DFT results

atomic Cr on a single PtSe<sub>2</sub> sheet (1T polytype, isolated adatom) was studied in r²SCAN+rVV10, where its distance to the nearest Se atom (at the easiest hop's saddle) equals 2.49 Å, its height above the clean surface's outermost atom (at the easiest hop's saddle) equals 1.70 Å, its Bader charge (at the easiest hop's saddle) equals 0.69 e and its magnitude of its Hirshfeld spin moment (at the easiest hop's saddle) equals 4.70 μB.